Within ωB97M-V//ωB97X-D3(BJ), the gas-phase dissociative electron attachment e⁻ + SiMe3F → SiMe3⁻ + F (remark: not checked against measurements) is found to have a thermodynamic energy threshold E_thr at 0 K of 6.01 eV.
Within transition-state theory on optB88-vdW//r2SCAN+rVV10, MoO2Cl2 adsorbed on a full inhibitor layer of hexamethyldisilazane (bound by SiMe3(NHSiMe3) + H* → SiC3H9* + SiC3H11N; 2.8 per nm²) on amorphous SiO2 with 4.1 OH per nm² (1.45 nm² cell, gas at 10 Pa) (remark: not checked against measurements; one patch of a glass that a learned potential made; the slab has a lower form; with estimated vibrations) is found to have a log10 of the equilibrium fractional coverage of the molecular (non-dissociated) precursor state at 400 °C, ignoring its reactions of -9.3.